DFT results

AlFe₄Y (F-43m) by DFT-r2SCAN => absorptive part of the interband relative permittivity at 3 eV 12, absorptive part of the interband relative permittivity at 5 eV 9.2
AgVTi₂ (P4/mmm) by DFT-r2SCAN => cell volume per atom 16 Å³/atom